amorphous InGaZnO4, Ga atom (bonded to 4 O; 3.96 Å from the defect) at an O vacancy holding one H (charge -1; as H on metal; the missing O was bonded to 3 In and 1 Ga; nearest metals Ga at 1.5 Å, Zn at 1.9 Å, Ga at 2.2 Å, Zn at 3.2 Å and Ga at 3.3 Å) by r2SCAN (remark: not checked against measurements; a learned potential made the glass; metals trap two of the electrons, and in HSE06 such forms are almost never as stable as charge +1; without the cell's charged background, about 0.2 eV higher per unit of positive charge; with the core hole its sign may differ) -> initial-state Ga 1s binding-energy shift (relative to its element's mean in the defect-free film) -0.16 eV, initial-state Ga 1s binding-energy shift (relative to the same atom without the defect) 0.03 eV